SrPtGe (P213) by PBEsol+SOC -> highest phonon energy ħω_max 32 meV
Ba4Ta2WO12 (R3m, rhombohedral), 600 K by DFT (r2SCAN) -> size of cubic forces relative to harmonic forces in per cent for classical thermal motion 22, four-phonon percentage of the total scattering rate of heat-carrying phonons 14, off-diagonal contribution to lattice thermal conductivity in percent 38
SrAlO(BO3) (Pccn, orthorhombic) by DFT (r2SCAN) -> highest lattice vibrational frequency 1411 1/cm, maximum ωLO(Γ) 1411 1/cm, centroid of the phonon DOS 499 1/cm, Debye temperature from the mean lattice vibrational frequency 957 K, largest frequency gap in the phonon band structure 237 1/cm, zero-point vibrational energy (ZPVE) 92.7 meV atom⁻¹
CuSnSbSe3 (P2_1/m, monoclinic), electron carriers by r²SCAN+SOC (remark: The undoped crystal's own electrons and holes change the coefficient by 10 μV/K or more up to 10¹⁹ per cm³ at 600 K and up to 10²⁰ at 900 K, and the second set's often at heavier doping and lower temperature too. Those values hang on the gap, and on giving electrons and holes the same relaxation time. r2SCAN usually makes a gap too narrow. HSE06 gives these bands a gap of 0.66 eV) -> thermopower S with 1e+18 carriers/cm³ at 300 K -539 μV/K, thermopower S with 1e+19 carriers/cm³ at 300 K -344 μV/K, thermopower S with 1e+20 carriers/cm³ at 300 K -168 μV/K, thermopower S with 1e+21 carriers/cm³ at 300 K -47 μV/K
Al2S3 (aluminium sulphide) (R-3c, rhombohedral) by DFT (r2SCAN) -> vibrational Helmholtz free energy at 50 K 52 meV atom⁻¹, vibrational Helmholtz free energy at 100 K 51 meV atom⁻¹, vibrational Helmholtz free energy at 200 K 42 meV atom⁻¹, vibrational Helmholtz free energy at 298 K 24 meV atom⁻¹, vibrational Helmholtz free energy at 600 K -70 meV atom⁻¹, vibrational Helmholtz free energy at 1000 K -252 meV atom⁻¹
Co3(C4O4)2(OH)2 (C2/m, monoclinic) by DFT (r2SCAN) (remark: has imaginary modes; without LO-TO splitting) -> highest-frequency Γ mode without LO–TO splitting 3806 1/cm
AgCuScF6 (C2/c) by DFT (r2SCAN) -> heat capacity per unit mass at constant volume and 298 K 0.588 J/(g K)
CoCrS2 (P-4m2, tetragonal), 300 K by r²SCAN+rVV10 (remark: metallic, and in good metals electrons carry most of the heat; the lattice part leaves out scattering by electrons, so may be too high) -> κ_lat 23 W m-1 K-1, κL (isotopically pure) 24 W m-1 K-1, lattice thermal conductivity of a polycrystal with 100 nm grains 11 W m-1 K-1, lattice thermal diffusivity αL 11 mm²/s, volumetric specific heat at constant volume 2.05 MJ/(m³ K), heat-capacity-weighted anharmonic phonon linewidth as a percentage of frequency 1.1